{"formula": "B1 CsF", "case": "at a pressure of 3 GPa", "observed": "CsF (Fm-3m) at ambient pressure: band gap = 10.0 eV", "xc": "AM05", "computed band gap [eV]": 5.67}
{"formula": "In2Sr4PN", "sg": "Amm2", "case": "uniaxial strain ∥ [100]: +2%, transverse dimensions constant", "xc": "r2SCAN", "computed band gap [eV]": 0.00}
{"formula": "ordered Zr0.5Ti2.5CN", "sg": "C2", "xc": "GFN1-xTB (tight binding)", "volume [Å³ per atom]": 11.6}
{"formula": "Hg2SbCl", "sg": "R3m", "xc": "r2SCAN", "density of states within about 0.2 eV of the Fermi level [states/eV per atom]": 0.173, "mean Fermi velocity [10⁵ m/s]": 3.279}
{"formula": "CdPd2", "sg": "P63/mmc", "xc": "PET-MAD-S 1.6 (machine-learned potential)", "remark": "without LO-TO splitting", "highest zone-center phonon frequency [cm⁻¹]": 308}
{"formula": "LaYAl2O6", "sg": "I-42m", "case": "-2% biaxial strain in the (001) plane", "xc": "PBE", "remark": "doubtful", "hole mass (harmonic mean over directions) [m_e]": 0.971}
{"formula": "VAlC2", "sg": "P3m1", "xc": "PW91", "density of states within about 0.2 eV of the Fermi level [states/eV per atom]": 0.212}
{"formula": "RhPtO4", "sg": "Cmmm", "xc": "SevenNet-0 (machine-learned potential)", "lowest optical phonon at the zone centre (negative if imaginary) [cm⁻¹]": 90.86}
{"formula": "AgYLiP2", "sg": "Pmmm", "xc": "PBE", "computed band gap [eV]": 0.00}
{"formula": "TiSiO4", "sg": "P-3m1", "case": "at a pressure of 4 GPa", "xc": "r2SCAN", "hole mass (harmonic mean over directions) [m_e]": 1.139}
{"formula": "MgGeN2", "sg": "R-3m", "xc": "LDA", "mean electron effective mass [electron masses]": 0.39}
{"formula": "ordered GaAs0.75P0.25", "sg": "P-43m", "xc": "PBE", "volume [Å³ per atom]": 23.3}
{"formula": "CoCuAl", "sg": "P3m1", "xc": "PBE", "lattice constant a [Å]": 2.666, "lattice constant c [Å]": 6.093, "density [g/cm³]": 6.620, "mean distance to the nearest neighbour [Å]": 2.500}
{"formula": "ordered CdSe0.25Te0.375S0.375", "sg": "Pm", "xc": "HSE06@PBE", "computed band gap [eV]": 1.09}
{"formula": "Zr3Mo2N5", "sg": "R-3m", "xc": "PBEsol", "lattice constant a [Å]": 3.168, "lattice constant c [Å]": 37.86, "density [g/cm³]": 8.109, "mean distance to the nearest neighbour [Å]": 2.212, "shortest distance from Mo to its first shell of neighbours [Å]": 2.191, "longest distance from Mo to its first shell of neighbours [Å]": 2.195}
{"formula": "chalcopyrite CdSnAs2", "sg": "I-42d", "observed": "band gap = 0.26 eV (chalcopyrite)", "xc": "HSE06", "computed smallest direct gap [eV]": 0.226}